Calculated properties

| Crystal | Space group | System | Method | Remark | Principal ¹¹B hyperfine value (smallest in size) [MHz] | Principal ¹¹B hyperfine value (middle in size) [MHz] | Principal ¹¹B hyperfine value (largest in size) [MHz] | Core-polarization part of the isotropic ¹¹B hyperfine coupling [MHz] |
|---|---|---|---|---|---|---|---|---|
| h-BN | P63/mmc | B on N's site next to interstitial H, at the measured lattice, charge 0, spin 1/2, about Cs symmetry, nucleus: B with 1 H at 1.24 Å and 3 B at 1.59 to 1.69 Å, part of the defect and with the most spin | HSE06 hybrid DFT | in a test radical the isotropic part was over 25% off the all-electron value | 4.38 | 4.63 | 102 | -40.8 |
| zircon-type HfSiO4 | - | Si(Hf)-B(Si), charge 0, spin 1/2, about C1 symmetry, nucleus: B with 3 O at 1.38 to 1.39 Å, part of the defect, 3.07 Å from the atom with the most spin | HSE06 hybrid DFT | a lower, rearranged state exists; in a test radical the isotropic part was over 25% off the all-electron value | -0.78 | -0.81 | 1.27 | 0.02 |
| sinoite (Si2N2O) | - | F(O)-B(Si), charge -1, spin 1/2, about C1 symmetry, nucleus: B with 3 N at 1.47 to 1.49 Å, part of the defect, 3.5 Å from the atom with the most spin | HSE06 hybrid DFT | this charge is never the stable one; in a test radical the isotropic part was over 25% off the all-electron value | 1.36 | -1.44 | -1.61 | -0.09 |